[DFT (r2SCAN)] melt-quenched amorphous InGaZnO₄ (quench rate 3 K/ps), O atom (bonded to 1 In, 1 Ga and 2 Zn; 2.68 Å from the defect) at an O vacancy holding one H (charge -1; as H on metal; the missing O was bonded to 3 Ga; nearest metals Ga at 1.7 Å, Ga at 2.0 Å, Ga at 2.2 Å, Ga at 3.0 Å and Zn at 3.3 Å) (remark: such values missed their lab check; a learned potential made the glass; metals trap two of the electrons, and in HSE06 such forms are almost never as stable as charge +1): C_Q(¹⁷O) = -2.25 MHz, electric field gradient asymmetry parameter = 0.55